Simulation summary

Compound  Space group  Case  Functional  Remark  ΔE_sub [eV]
SrCuPtGe2  I-4m2  Bi substituting for Ge, 1 in 10  r2SCAN  -  0.08
Sc3Ni4Ge4  Immm  silicon on the germanium site (9-fold site), on 1 of 12 sublattice sites  HSE06  -  -0.06
InGaN2  Pc  C substituting for N (site 3 of 4), 1 in 16  PBEsol  -  3.28
Ti3FeAl3Si2  P31m  Ni substituting for Si, 1 in 6  rMS-RPBEl  doubtful: it includes the strain energy of another functional's geometry  -0.21
InGa4P4As  Imm2  Ge substituting for Ga (site 3 of 4), 1 in 12  LDA  doubtful: it includes the strain energy of another functional's geometry  1.51
Hf3Ge  P1  silicon on the germanium site, on 1 of 8 sublattice sites  PET-MAD-S 1.6 (machine-learned potential)  -  -0.12
FeNiSnO4  Imma  copper on the iron site, on 1 of 4 sublattice sites  PBEsol  -  -0.04
A15 Ta3Sn  -  gold on the tin site, on 1 of 8 sublattice sites  GAM  -  1.38
Ba2GaBi5  I4mm  tin on the bismuth site (12-fold site), on 1 of 20 sublattice sites  r2SCAN  doubtful: it includes the strain energy of another functional's geometry  -0.33
τ-manganese aluminum  -  lutetium on the manganese site, on 1 of 16 sublattice sites  HSE06  doubtful: it includes the strain energy of another functional's geometry  -0.27
andalusite (Al2SiO5)  -  lead on the aluminum site (5-fold site), on 1 of 8 sublattice sites  mBEEF  doubtful: it includes the strain energy of another functional's geometry  8.51
Sr3MnFeO7  I4mm  nitrogen on the oxygen site (next to 1 Fe and 1 Mn), on 1 of 28 sublattice sites  vdW-DF-cx  doubtful: it includes the strain energy of another functional's geometry  3.92
LuCuIn  P31m  zirconium on the lutetium site, on 1 of 9 sublattice sites  r2SCAN  -  0.50
Mg2Cd3Se2Te3  Cm  bromine on the tellurium site (site 2 of 3), on 1 of 9 sublattice sites  r2SCAN  -  0.64
Hf2ZrS4Se2  P3m1  tellurium on the selenium site (next to 3 Hf), on 1 of 8 sublattice sites  rVV10  -  0.89
Mg3Nb6O11  P-3m1  barium on the magnesium site (6-fold site), on 1 of 6 sublattice sites  N12  doubtful: it includes the strain energy of another functional's geometry  2.78